crystal  system  method  remark  shortest bond from adsorbate Rh to surface Rh [Å]  shortest bond from adsorbate C to surface Rh [Å]  shortest bond from adsorbate H to surface Rh [Å]  longest Rh-C bond length within the adsorbate [Å]  longest C-C bond length within the adsorbate [Å]  C-H bond length within the adsorbate [Å]
Rh(cyclo[CCHCHCHCH])(cod) adsorbed on Rh(100)  cod: 1,5-cyclooctadiene  rev-vdW-DF2  an adsorbate's ring lies on the surface, and has nearly left its metal  2.62  2.04  1.94  2.33  1.54  1.17